DFT results

crystal & symmetry & theory & average distance from Rb to its 10 nearest neighbors [Å] \\
\hline
Br$_{5}$CsInRb & Pmmm & DFT-HSE06 & 3.857 \\